Compound & Symmetry & System & Functional & Lowest optical phonon at the zone centre (negative if imaginary) [cm⁻¹] \\
\hline
CdGaGeH & P3m1 & - & PET-OMat-S (machine-learned potential) & -154.1 \\
lead titanate & P4mm & +2.4% biaxial strain parallel to (001) & DFT-LDA & -95.94 \\